Simulation summary

Calculations on an O atom (bonded to 2 In, 1 Ga and 1 Zn; 3.30 Å from the defect) at an O vacancy holding one H (charge -1; as H on metal; the missing O was bonded to 1 Ga and 3 Zn; nearest metals Zn at 1.8 Å, Zn at 1.9 Å, Zn at 2.0 Å, Ga at 3.0 Å and In at 3.3 Å) in InGaZnO4 in the amorphous phase with r2SCAN (remark: such values missed their lab check; a learned potential made the glass; it may ionize in a larger cell; metals trap two of the electrons, and in HSE06 such forms are almost never as stable as charge +1) yield a ¹⁷O quadrupole coupling constant (C_Q) of 1.56 MHz and an asymmetry parameter of the nuclear quadrupole interaction of 0.71.

Calculations on solid Zn(C4H11NO)(acac)2 (C4H11NO has SMILES CN(C)CCO) (2 formula units per primitive cell of the P-1 molecular crystal) with PBE0-D4//rev-vdW-DF2 (remark: the same calculation in rev-vdW-DF2 missed its lab check on differences between like compounds) yield a magnitude of the static lattice energy (vibrations neglected) of 134.6 kJ/mol, a molar enthalpy of sublimation at T = 298 K, taken as the electronic sublimation energy minus 2RT of 129.6 kJ/mol and a DFT-D4 dispersion term in the electronic sublimation energy of 117.8 kJ/mol.

Calculations on an isolated 1.83 nm thick (111) slab of tungsten (space group Im-3m) (20-layer slab at 300 K, current in the [10-1] direction) with r2SCAN (remark: not checked against measurements) yield a Sharvin conductance per unit width with EF shifted by -0.2 eV of 10.3 G₀/nm, a Sharvin conductance per unit width with EF shifted by -0.1 eV of 10.9 G₀/nm, a Sharvin conductance per unit width with EF shifted by +0.1 eV of 8.20 G₀/nm and a Sharvin conductance per unit width with EF shifted by +0.2 eV of 8.54 G₀/nm.

With optB88-vdW//rev-vdW-DF2, we obtain for the reaction Ru(Me-amd)(CO)* → Ru(Me-amd)* + CO* on Al-terminated RuAl(100) (Me-amd: N,N'-dimethylacetamidinate) (remark: the same calculation in rev-vdW-DF2 missed its lab check) a barrier height from the adsorbed reactant to the transition state of 2.26 eV.

With ωB97M-V//ωB97X-D3(BJ), we obtain for gaseous Al2Me6 (name: trimethylaluminium dimer) a proportion of Al 3p character in the extra electron's orbital at the rearranged anion geometry of 51 %, a proportion of C 2p character in the extra electron's orbital at the rearranged anion geometry of 17 %, a proportion of H 1s character in the extra electron's orbital at the rearranged anion geometry of 9 %, a proportion of Al 3s character in the extra electron's orbital at the rearranged anion geometry of 9 %, a proportion of C 2s character in the extra electron's orbital at the rearranged anion geometry of 5 % and an added-electron MO fraction not in occupied free-atom subshells, rearranged anion of 10 %.

With r²SCAN+rVV10, we obtain for the band of the antisymmetric C-H stretch of CH3 bonded to C (the higher in wavenumber of 2 such; one mode per cell) at the reacting site after the step Hf(NEtMe)4 → Hf(NEtMe)3* + NEtMe* on bare α-quartz SiO2(0001), closed by siloxane bridges (cell area 1.4 nm²) (remark: the product may have lower forms) an avg. bond length (stretching bonds) of 1.090 Å and an interatomic force constant along the bond axis, from the Cartesian Hessian of 30.6 eV/Å².

Calculations on an O atom (bonded to 1 In, 1 Ga and 2 Zn; 3.17 Å from the defect) at interstitial H (charge -1; as H on metal; nearest metals Zn at 1.8 Å, In at 1.8 Å, Ga at 2.6 Å, Zn at 2.9 Å and Zn at 3.0 Å) in a-In–Ga–Zn–O with cation ratio In:Ga:Zn = 1:3:2 with r2SCAN (remark: such values missed their lab check; a learned potential made the glass; usually not the lowest form at this charge) yield a ¹⁷O quadrupole coupling constant (C_Q) of -4.32 MHz and an asymmetry parameter of the nuclear quadrupole interaction of 0.67.

Calculations on the gas-phase ion-pair formation e⁻ + ReOF2 → ReF2⁺ + O⁻ + e⁻ with B2GP-PLYP-D3(BJ)//ωB97X-D3(BJ) (remark: not checked against measurements) yield a 0 K thermochemical threshold energy of 14.77 eV.

With rev-vdW-DF2//r²SCAN+rVV10, we obtain for the reaction [C4H9O3P]H* + Mo(NtBu)2(NMe2)2 → [C4H9O3P]Mo(NtBu)2(NMe2)* + HNMe2 (Mo(NtBu)2(NMe2)2 = bis(tert-butylimido)bis(dimethylamido)molybdenum) at a full inhibitor layer of butylphosphonic acid (bound by BuPO3H2 → PC4H10O3* + ½ H2; 5.9 per nm²) on bare Mo(110) (1.54 nm² cell) (remark: not checked against measurements; from a constrained structure, not a true saddle) an apparent barrier (transition state vs. separated reactants) of 6.10 eV and an activation barrier from the adsorbed state of 6.61 eV.

Calculations on the gas-phase reaction Pt(dmp)2 → Pt(dmp) + dmp (dmp: 3-dimethylaminopropyl) with CCSD(T)//PBE0-D3(BJ) (remark: not checked against measurements) yield a bond dissociation energy at 298 K (as an enthalpy) of 434.5 kJ/mol.

Calculations on the reaction AlF2I* → AlFI* + F* on Al/Co-terminated CoAl(110) with harmonic transition-state theory on optB88-vdW//rev-vdW-DF2 (remark: the same calculation in rev-vdW-DF2 missed its lab check on barriers; a pose with a barely broken bond is lower) yield a log10(k1/s⁻¹), forward step, T = 200 °C of 6.3, a log10(k1/s⁻¹), forward step, T = 300 °C of 7.5 and a log10(k1/s⁻¹), forward step, T = 400 °C of 8.3.

With scalar-relativistic LDA, we obtain for a neutral He atom interacting with a neutral Co atom in vacuum (lowest state found, referenced to the free atoms) (remark: not checked against measurements) an interatomic potential at 0.25 Å of 757.2 eV, an interatomic potential at 0.3 Å of 489.8 eV, an interatomic potential at 0.35 Å of 327.8 eV, an interatomic potential at 0.4 Å of 226.4 eV, an interatomic potential at 0.45 Å of 160.9 eV and an interatomic potential at 0.5 Å of 117.2 eV.

With transition-state theory on rev-vdW-DF2//r²SCAN+rVV10, we obtain for the reaction benzaldehyde → benzaldehyde* (bound by its C and its O) on a-HfO2 with an OH site density of 6.7 sites/nm² (A = 1.19 nm², P = 10 Pa) (remark: this method missed its lab check on sticking probabilities; one patch of a glass that a learned potential made) an Arrhenius activation energy Ea with the adsorbed state as initial state, T = 250 °C of 0.53 eV, a decadic logarithm of the rate coefficient in s⁻¹ for reaction out of the adsorbed state at 250 °C of 7.2, a log kb (base 10, backward reaction, s⁻¹) at 250 °C of 12.9 and a log10 of the forward rate per site in s⁻¹ at 250 °C, ignoring the reverse reaction of 3.3.

With harmonic transition-state theory on optB88-vdW//rev-vdW-DF2, we obtain for the reaction AlCl3* + RhCl3* → AlCl4* + RhCl2* on Al/Rh-terminated RhAl(110) (remark: the same calculation in rev-vdW-DF2 missed its lab check on barriers; close to its periodic image, so may depend on the cell's size; an earlier saddle may be higher; further bonds break past the saddle) a log10(kf/s⁻¹) at 200 °C, per site at unit coverages of 12.3, a log10(kf/s⁻¹) at 300 °C, per site at unit coverages of 12.2, a log10(kf/s⁻¹) at 400 °C, per site at unit coverages of 12.1 and a log10 of the reverse rate coefficient in s⁻¹ per surface site at 300 °C, for unit coverages of the reacting species of 7.6.

With ωB97M-V without VV10//ωB97X-D3(BJ), we obtain for gaseous ScH3 (name: scandium trihydride) a dipole moment of 0.03 D.

Calculations on Al(CH3)2Cl + HCOOH → Al(HCOO)(CH3)2 + HCl (gas-phase protonolysis) with ωB97M-V//ωB97X-D3(BJ) yield a heat of reaction ΔH at 298 K of -39.9 kJ/mol, a Gibbs free energy of the products relative to the reactants at 100 °C and 1 bar of -24.7 kJ/mol, a Gibbs free energy of the products relative to the reactants at 200 °C and 1 bar of -21.1 kJ/mol, a Gibbs free energy of the products relative to the reactants at 300 °C and 1 bar of -17.7 kJ/mol and a Gibbs free energy of the products relative to the reactants at 400 °C and 1 bar of -14.5 kJ/mol.

With r²SCAN+rVV10, we obtain for wurtzite AlN with Sc on 16.7% of the cation sites, with the dopants filling whole columns along c (stress-free, Al40Sc8N48 cell) a c-axis longitudinal acoustic velocity with piezoelectric stiffening of 10.09 km s⁻¹.

Calculations on an Al atom (bonded to 8 Ti at 2.79 to 3.01 Å and 1 Hf at 3.12 Å; in the electrode's outer plane) in a stack of (001)-oriented monoclinic HfO2 between (001)-oriented Ti3AlC electrodes with r²SCAN ΔSCF (remark: atoms' shifts narrowly missed their lab check; one small model of the interface; the stack's own moments are left out; the frozen core made Al's shifts 12% off in test molecules) yield a relative Al 2p binding energy (mean line inside the electrode set to zero) of -0.03 eV.

Calculations on the W_Rh defect 1.8 Å below the Rh(100) surface with BEEF-vdW on rescaled rev-vdW-DF2 geometries (remark: the same calculation in rev-vdW-DF2 missed its lab check on pure metals) yield a ΔE_sub (W from W(s), Rh to Rh(s)) of -1.32 eV and a ΔE_seg (this site minus the equivalent site at 3.7 Å depth) of -0.49 eV.

Calculations on Si(nPr)(OMe)3 adsorbed on bare Cu(111) (non-dissociative adsorption, θ = 0.67 nm⁻²) with vdW-DF2 (remark: the same calculation in r2SCAN+rVV10 missed its lab check) yield an energy of adsorption, negative when adsorption is favorable of -0.73 eV.

With scalar-relativistic ωB97M-V, we obtain for an isolated pair of neutral Re atoms (lowest electronic state found, spin-unrestricted) (remark: unlike r2SCAN's) a net number of unpaired electrons at 0.45 Å of 0.00 and a net number of unpaired electrons at 2 Å of 0.00.

Calculations on gaseous SbCl2(NMe2)⁻ (doublet, anion of: dichloro(dimethylamido)antimony) with ωB97X-D3(BJ) yield a zero-point energy EZP of 2.274 eV.

Calculations on a 4-monolayer WSe2 film with an AbA BaB AcA CaC layer arrangement (stacking sequence read from the bottom up, capital letters denote anions) with r²SCAN+rVV10 (remark: not checked against measurements) yield a wavefunction weight on layer 1 from the bottom at the conduction band edge Ec of 22 %, a wavefunction weight on layer 2 from the bottom at the conduction band edge Ec of 42 %, a wavefunction weight on layer 3 from the bottom at the conduction band edge Ec of 26 % and a wavefunction weight on layer 4 from the bottom at the conduction band edge Ec of 10 %.

Calculations on a Ti atom (bonded to 4 Cl, and to 2 N of the surface) of intact adsorbed TiCl4 on bare AlN (10-10) substrate (adsorption density 1.08 nm⁻²) with r²SCAN ΔSCF on r²SCAN+rVV10 geometries (remark: its lab check passed, but had no case like this; partly dissociated, with a bond stretched by over 18%; its calibration, in a metal, may not carry over; less sure, as electrons probably drifted into a level that the hole pulls down; less sure for a transition metal in a compound) yield a Ti 2p3/2 BE (vs. E_vac of the adsorbate-free surface, one-point calibration to experiment) of 462.23 eV.